DFT results

Q: What does DD-r2SCANH with spin-orbit coupling give for yttrium gallium garnet (Ga₅Y₃O₁₂)?
A: The computed energy gap is 6.6 eV.
In the lab, it shows a band gap of 6.6 eV (garnet, 298 K).

Q: What does DFT (r2SCAN) give for tetragonal CoLaSi₃ (space group I4mm)?
A: The computed energy gap is 0.0 eV.

Task: estimate the r2SCAN+rVV10 result for an orthorhombic GeI₃(111) slab (space group Pnma).
Answer: γ_surf 0.1 J/m2

Task: estimate the r2SCAN+rVV10 result for LiCu2SbS4 (space group I-42m).
Answer: bulk modulus K 60 GPa

Task: estimate the DFT (r2SCAN) result for rhombohedral TaUC₂ (space group R3̄m).
Answer: largest local moment 1.19 Bohr magnetons, magnetization 0.00 T, magnitude of the spin polarization at the Fermi level 0.00 % and FM stabilisation energy against the most favourable competing order -22 meV per magnetic atom

Task: estimate the DFT (r2SCAN) result for cubic V₃Si (remark: the magnetic order is undecided).
Answer: largest local moment 0.18 Bohr magnetons, magnetization 0.17 T, magnitude of the spin polarization at the Fermi level 32 % and FM stabilisation energy against the most favourable competing order 4 meV per magnetic atom

Q: What does DFT (r2SCAN) give for K6CdF8 (space group Fm-3m)?
A: The enthalpy of formation is -2.9 eV/atom.

Q: What does DFT (r2SCAN) give for Nb3Mn3C (space group I41md)?
A: The net magnetization is 0.3 μB/atom.